Simulation summary

* bare Cu(111), reaction HfCp(NMe2)3 → C11H22HfN3* + H* (by C-H scission; HfCp(NMe2)3 = (cyclopentadienyl)tris(dimethylamido)hafnium) at a full inhibitor layer of 3-hexyne (bound by hexyne → C6H9* + ½ H2; 2.7 per nm²), 1.48 nm² cell: r2SCAN+rVV10 (remark: an unconfirmed saddle; the inhibitors move aside, over an unknown barrier) reacting C-H distance at the transition state 2.12 Å, reacting H-Cu distance at the transition state 1.70 Å, reacting C-Cu distance at the transition state 3.05 Å
* the gas-phase oxidative addition Co(CO)3 + SiH4 → CoH(SiH3)(CO)3: ωB97X-D3(BJ) (remark: the bond is only partly broken in the product) reaction entropy at 298 K and 1 bar -123.5 J/(mol K), zero-point contribution to the reaction enthalpy 6.8 kJ/mol